Calculated properties

- monoclinic (P21/c) Hf0.5Zr0.5O2 with uncompensated vacancies on 1.56% of the O sites, clamped to the polar phase's (001) plane at +2% biaxial strain, in its own lowest orientation, one quasi-random Hf16Zr16O63 cell: DFT-LDA (remark: not checked against measurements) εr^S (static, mean) 18.3, clamped out-of-plane static permittivity, with the long and twofold axes both in the film plane 21.2, average high-frequency dielectric constant ε∞ 5.31, lowest principal low-frequency permittivity at constant strain, electronic plus ionic 15.3, middle principal static relative permittivity at fixed strain 18.5, highest principal static k value at fixed strain 21.2
- tetragonal (P42/nmc) Hf0.5Zr0.5O2 with Sc on 18.8% of the cation sites and compensating vacancies on 4.69% of the O sites, stress-free, one quasi-random Hf13Zr13Sc6O61 cell: DFT-LDA (remark: the same calculation in r2SCAN+rVV10 missed its lab check; nearer to cubic than to tetragonal) εr^S (static, mean) 30.8, lowest principal low-frequency permittivity at constant strain, electronic plus ionic 26.4, middle principal static relative permittivity at fixed strain 30.4, highest principal static k value at fixed strain 35.8
- anatase phase of TiO2, (100) film at +3% biaxial strain, space group Imma, the ideal anatase cell's axes, single domain at 0 K and fixed strain: DFT (PBEsol) (remark: the same calculation in r2SCAN+rVV10 missed its lab check) directionally averaged static relative permittivity εr 76.9, through-thickness static relative permittivity 47.9, static dielectric constant ε0 in the a direction 47.9, static κ along the b axis 153, c-axis static κ 29.6
- 6.25 cat.% Sc-doped tetragonal Hf0.5Zr0.5O2 (P42/nmc) with 1.56% compensating plus 1.56% uncompensated vacancies on the O sites, stress-free, one quasi-random Hf15Zr15Sc2O62 cell: HSE06 hybrid DFT (remark: the same calculation in r2SCAN+rVV10 missed its lab check; the tetragonal cell is distorted, and is tetragonal only on average; linear only in small fields) εr^S (static, mean) 38.4, lowest principal low-frequency permittivity at constant strain, electronic plus ionic 19.7, middle principal static relative permittivity at fixed strain 44.8, highest principal static k value at fixed strain 50.7
- ZrO2 in the monoclinic P21/c structure, Si content 3.12% of cation sites, uncompensated oxygen-vacancy content 3.12% of oxygen sites, stress-free, one quasi-random Zr31SiO62 cell: r2SCAN+rVV10 (remark: not checked against measurements) εr^S (static, mean) 20.3, average high-frequency dielectric constant ε∞ 5.31, lowest principal low-frequency permittivity at constant strain, electronic plus ionic 17.2, middle principal static relative permittivity at fixed strain 20.4, highest principal static k value at fixed strain 23.2
- polar orthorhombic (Pca21) Hf0.5Zr0.5O2 with Ca on 6.25% of the cation sites and compensating vacancies on 3.12% of the O sites, stress-free, one quasi-random Hf15Zr15Ca2O62 cell: DFT (PBEsol) εr^S (static, mean) 24.1, εa at fixed strain (static, long axis) 21.1, strain-clamped static dielectric constant εbb 25.0, εc at fixed strain (static, polar axis) 26.1
- polar orthorhombic (Pca21) HfO2 with Y on 12.5% of the cation sites and Ta on 12.5% of the cation sites, stress-free, one quasi-random Hf24Y4Ta4O64 cell: r2SCAN+rVV10 εr^S (static, mean) 22.5, εa at fixed strain (static, long axis) 19.9, strain-clamped static dielectric constant εbb 24.6, εc at fixed strain (static, polar axis) 23.0
- rutile TiO2 with 2 Ga_Ti and 1 V_O per 8-f.u. cell, lowest arrangement found, (110) film at 0% biaxial strain, space group Cm, the ideal rutile cell's axes a ≤ b, single domain at 0 K and fixed strain: DFT-LDA (remark: the same calculation in r2SCAN+rVV10 missed its lab check; functionals disagree on whether it's polar; for one orientation of the dopants; undoped rutile TiO2 comes out much too soft) directionally averaged static relative permittivity εr 102, through-thickness static relative permittivity 79.6, static dielectric constant ε0 in the a direction 126, static κ along the b axis 126, c-axis static κ 52.8
- undoped tetragonal HfO2 (P42/nmc) with charge-uncompensated vacancies on 1.56% of O sites, clamped to the polar phase's (001) plane at -2% biaxial strain, in its own lowest orientation, Hf32O63 cell: DFT (PBEsol) (remark: the same calculation in r2SCAN+rVV10 missed its lab check; functionals disagree widely) εr^S (static, mean) 80.3, out-of-plane static permittivity at constant strain, with the four-fold axis perpendicular to the film 17.8, lowest principal low-frequency permittivity at constant strain, electronic plus ionic 17.8, middle principal static relative permittivity at fixed strain 88.5, highest principal static k value at fixed strain 134.6
- monoclinic ZrO2, space group P21/c, doped with lithium (6.25% of cation sites) and containing 4.69% compensating oxygen vacancies, stress-free, one quasi-random Zr30Li2O61 cell: HSE06 hybrid DFT εr^S (static, mean) 18.5, lowest principal low-frequency permittivity at constant strain, electronic plus ionic 16.2, middle principal static relative permittivity at fixed strain 19.3, highest principal static k value at fixed strain 20.0
- t-Hf0.5Zr0.5O2 (space group P42/nmc) co-doped with 6.25% Al and 6.25% Ga on cation sites plus 3.12% compensating V_O per O site, stress-free, one quasi-random Hf14Zr14Al2Ga2O62 cell: r2SCAN+rVV10 (remark: this method missed its lab check; the tetragonal cell is distorted, and is tetragonal only on average) εr^S (static, mean) 29.1, lowest principal low-frequency permittivity at constant strain, electronic plus ionic 18.6, middle principal static relative permittivity at fixed strain 27.7, highest principal static k value at fixed strain 41.0
- perovskite (CaTiO3)_8 containing 1 substitutional Si at Ti positions, stress-free, space group P-1, pseudocubic axes a ≤ b ≤ c, single domain at 0 K and fixed strain: r2SCAN+rVV10 with PBEsol's Born charges and ε∞ (remark: this method missed its lab check; functionals disagree over twofold along one direction; r2SCAN+rVV10 overestimates undoped CaTiO3's permittivity) directionally averaged static relative permittivity εr 178, static dielectric constant ε0 in the a direction 156, static κ along the b axis 171, c-axis static κ 206